r2SCAN+rVV10 gives BiY₅Zn₂ (space group I4/mcm) a shear modulus of 35 GPa and a tensile modulus of 88 GPa.

r²SCAN predicts that huntite-type YGa3(BO3)4 (space group R32) has a calculated minimum direct band gap of 5.84 eV.